First-principles data

Compound, System, Functional, Remark, Y segregation energy relative to the slab centre (negative if favourable) [eV per Y]
a free-standing (-111) film of 6 cation layers cut from monoclinic (P21/c) HfO2, "2×1 cell, bare, doped with 2 Y for Hf and 1 O vacancy per 87 Å² cell, dopants in the outermost cation layer", LDA on r2SCAN+rVV10 geometries, the same calculation in r2SCAN+rVV10 missed its lab check, -1.263
"m-ZrO₂ (1̄11) slab in vacuum (P21/c, 6 cation layers)", "no adsorbates, 1 Y substituting for Zr and 1 H_i per 44 Å² supercell, dopants in the second cation plane", one-shot HSE06 on r2SCAN+rVV10 orbitals and geometries, the same calculation in r2SCAN+rVV10 missed its lab check, 0.030
"m-Hf₀.₅Zr₀.₅O₂ (1̄11) slab in vacuum (P21/c, 6 cation layers)", "Hf and Zr in alternate planes, 2×1 cell, bare, doped with 2 Y for Hf and 1 O vacancy per 88 Å² cell, dopants in the second cation layer", PBEsol on r2SCAN+rVV10 geometries, the same calculation in r2SCAN+rVV10 missed its lab check; includes a move of the O vacancy to the surface, -0.272
"anatase TiO₂ (101) (bulk I41/amd, free-standing slab, 6 cation layers)", "2×1 surface cell, unpassivated surfaces, 2 Y_Ti and 1 V_O per 39 Å² supercell, dopants in the first (outermost) cation layer", r2SCAN on r2SCAN+rVV10 geometries, the same calculation in r2SCAN+rVV10 missed its lab check, -0.350